Simulation summary

Within HSE06 + one-dimensional multiphonon theory, a vacancy–F defect pair (Vac_O–F_O) in m-HfO2 (at O sites with 4 Hf neighbors (average 2.20 Å) and 3 Hf neighbors (average 2.08 Å), spin moment 0 μB in the +1 charge state and 1 μB in the 0 charge state) (remark: near or past the s-wave limit, so it only shows fast capture; such values missed their lab check badly, and real capture can be far faster) is found to have a direct multiphonon capture cross-section at 300 K (electron capture at charge +1) of 2.1e-13 cm², a direct multiphonon capture cross-section at 150 K (electron capture at charge +1) of 4.8e-13 cm², a direct multiphonon capture cross-section at 450 K (electron capture at charge +1) of 1.3e-13 cm², a direct multiphonon capture coefficient at 300 K (electron capture at charge +1) of 2e-06 cm³/s and an activation energy of the capture cross-section near 300 K (electron capture at charge +1) of -0.03 eV.